| crystal | symmetry | functional | result |
|---|---|---|---|
| Lu2Si2Se7 | C2/m | r2SCAN | arithmetic mean of the Voigt and Reuss shear moduli 24.45 GPa; VRH-averaged elastic modulus E 63.57 GPa; Poisson's ratio (Voigt–Reuss–Hill average) 0.300; polycrystalline longitudinal sound velocity 4.038 km/s; transverse elastic wave velocity in the polycrystal 2.158 km/s |
| Hf3Cu2AgS8 | R-3m | PET-OMat-S (machine-learned potential) | arithmetic mean of the Voigt and Reuss shear moduli 19.45 GPa; VRH-averaged elastic modulus E 53.67 GPa; elastic tensor component C11 132.7 GPa; elastic tensor component C12 56.82 GPa; elastic tensor component C13 48.68 GPa; elastic tensor component C33 104.1 GPa |
| Al6P4SbAs | C222 | GFN1-xTB (tight binding) | arithmetic mean of the Voigt and Reuss shear moduli 29.89 GPa; VRH-averaged elastic modulus E 78.37 GPa; Poisson's ratio (Voigt–Reuss–Hill average) 0.311; empirically predicted hardness H_V 4.514 GPa; polycrystalline longitudinal sound velocity 5.982 km/s; transverse elastic wave velocity in the polycrystal 3.134 km/s |
| Cs2MgI4 | P21/m | r2SCAN | arithmetic mean of the Voigt and Reuss shear moduli 3.43 GPa; VRH-averaged elastic modulus E 8.91 GPa; Poisson's ratio (Voigt–Reuss–Hill average) 0.299; polycrystalline longitudinal sound velocity 1.780 km/s; transverse elastic wave velocity in the polycrystal 0.952 km/s |
| CoAg4Ni3 | Pm | EAM (force field) | arithmetic mean of the Voigt and Reuss shear moduli 34.49 GPa; VRH-averaged elastic modulus E 94.60 GPa; highest zone-center phonon frequency of the computed cell 244.4 cm^-1; Poisson's ratio (Voigt–Reuss–Hill average) 0.371; polycrystalline longitudinal sound velocity 4.201 km/s; transverse elastic wave velocity in the polycrystal 1.901 km/s |
| Cd2Hg2STe3 | P3m1 | r2SCAN | arithmetic mean of the Voigt and Reuss shear moduli 12.44 GPa; VRH-averaged elastic modulus E 34.00 GPa; elastic tensor component C11 58.60 GPa; elastic tensor component C12 36.93 GPa; elastic tensor component C13 29.15 GPa; elastic tensor component C33 74.44 GPa |
| PbCdSn2Te4 | P2/m | r2SCAN | arithmetic mean of the Voigt and Reuss shear moduli 22.10 GPa; VRH-averaged elastic modulus E 57.01 GPa; Poisson's ratio (Voigt–Reuss–Hill average) 0.289; polycrystalline longitudinal sound velocity 3.277 km/s; transverse elastic wave velocity in the polycrystal 1.784 km/s; elastic Debye temperature θ_D 186.8 K |
| C24H20ClNO2Se2 | P-1 | r2SCAN+D3(BJ) | arithmetic mean of the Voigt and Reuss shear moduli 3.62 GPa; VRH-averaged elastic modulus E 9.43 GPa; Poisson's ratio (Voigt–Reuss–Hill average) 0.304 |
| Sc6C3N2 | R-3m | r2SCAN | arithmetic mean of the Voigt and Reuss shear moduli 47.44 GPa; VRH-averaged elastic modulus E 126.2 GPa; elastic tensor component C11 181.8 GPa; elastic tensor component C12 112.0 GPa; elastic tensor component C13 92.22 GPa; elastic tensor component C33 163.9 GPa |
| YTi2Co3 | P4/mmm | MACE-MPA-0 (machine-learned potential) | arithmetic mean of the Voigt and Reuss shear moduli 46.25 GPa; VRH-averaged elastic modulus E 123.5 GPa; elastic tensor component C11 209.2 GPa; elastic tensor component C12 91.71 GPa; elastic tensor component C13 75.33 GPa; elastic tensor component C33 224.4 GPa |
| In2Al3P5 | R3m | SevenNet-l3i5+D3(BJ) (machine-learned potential) | arithmetic mean of the Voigt and Reuss shear moduli 34.19 GPa; VRH-averaged elastic modulus E 88.33 GPa; elastic tensor component C11 120.2 GPa; elastic tensor component C12 45.28 GPa; elastic tensor component C13 39.70 GPa; elastic tensor component C33 147.9 GPa |
| Mn4FeNi3 | Pmmm | SevenNet-0 (machine-learned potential) | arithmetic mean of the Voigt and Reuss shear moduli 47.02 GPa; VRH-averaged elastic modulus E 126.8 GPa; Poisson's ratio (Voigt–Reuss–Hill average) 0.349; polycrystalline longitudinal sound velocity 5.126 km/s; transverse elastic wave velocity in the polycrystal 2.470 km/s; elastic Debye temperature θ_D 359.4 K |
| Ga6PAs5 | R3 | GFN1-xTB (tight binding) | arithmetic mean of the Voigt and Reuss shear moduli 30.39 GPa; VRH-averaged elastic modulus E 77.42 GPa; elastic tensor component C11 101.8 GPa; elastic tensor component C12 38.79 GPa; elastic tensor component C13 27.21 GPa; elastic tensor component C33 123.3 GPa |
| HfGe2SiO8 | Cmmm | MACE-MPA-0 (machine-learned potential) | arithmetic mean of the Voigt and Reuss shear moduli 134.7 GPa; VRH-averaged elastic modulus E 336.4 GPa; Poisson's ratio (Voigt–Reuss–Hill average) 0.248; polycrystalline longitudinal sound velocity 7.753 km/s; transverse elastic wave velocity in the polycrystal 4.487 km/s; elastic Debye temperature θ_D 690.1 K |
| Nb2FeCo2 | Immm | SevenNet-l3i5 (machine-learned potential) | arithmetic mean of the Voigt and Reuss shear moduli 41.51 GPa; VRH-averaged elastic modulus E 116.0 GPa; Poisson's ratio (Voigt–Reuss–Hill average) 0.398; polycrystalline longitudinal sound velocity 5.342 km/s; transverse elastic wave velocity in the polycrystal 2.201 km/s; elastic Debye temperature θ_D 308.2 K |
| Ca2Cu2ZnO2S2 | I4/mmm | MACE-MPA-0 (machine-learned potential) | arithmetic mean of the Voigt and Reuss shear moduli 42.46 GPa; VRH-averaged elastic modulus E 108.7 GPa; elastic tensor component C11 172.4 GPa; elastic tensor component C12 79.03 GPa; elastic tensor component C13 40.60 GPa; elastic tensor component C33 107.9 GPa |